Formula	Space group	System	Theory	Remark	Result	measured
Cd7ZnS8	P3m1	-	HSE06	-	calculated minimum direct band gap 2.241 eV	-
Ta2TiMo9	Immm	-	PET-OMat-S (machine-learned potential)	-	VRH shear modulus G 86.96 GPa; Hill-averaged Young's modulus 231.6 GPa; max. Γ phonon freq. (computed cell) 269.0 1/cm; formation energy referenced to the Immm phases of TiMo3 and TaMo3 -2.777 meV per atom; Poisson's ratio (Hill) 0.332; polycrystalline longitudinal sound velocity 5.623 km s⁻¹	-
Al3P2As	Imm2	(001)-plane biaxial strain: +0.8%	PET-OMAD-S (machine-learned potential)	-	strain energy 0.921 meV per atom; avg. in-plane stress (+ = tension) 0.864 GPa	-
MgZn3TeSe3	Pm	-	HSE06	-	calculated minimum direct band gap 2.118 eV	-
cubic AlP	-	-	LDA	-	calculated bandgap 1.46 eV	band gap = 2.45 eV (300 K)
CaMgAsCl	R-3m	-	r2SCAN+D3(BJ)	-	softest optical mode frequency at q = 0 (negative if unstable) 74.15 1/cm	-
Sn3SeTe2	P-3m1	-	r²SCAN	-	enthalpy of formation -0.30 eV per atom	-
BaAuSi	Pmma	lattice fixed to that of SrAuSi	PBEsol	doubtful	density of states N(E) averaged over approximately EF ± 0.2 eV 0.364 states/eV per atom	-
TiMo3B4	Pmm2	lattice fixed to that of TiNb3B4	HSE06	-	density of states N(E) averaged over approximately EF ± 0.2 eV 0.310 states/eV per atom	-
LaYRu2Co2B4	C222	-	AM05	-	density of states N(E) averaged over approximately EF ± 0.4 eV 0.429 states/eV per atom	-
MgAuZn2Se4	I-42m	(001)-plane biaxial strain: -1.2%	PET-OMAD-S (machine-learned potential)	-	average volume per atom 23.5 Å³/atom	-
CdZn4Te5	I-4m2	-	Stillinger-Weber (force field)	-	average volume per atom 29.4 Å³/atom	-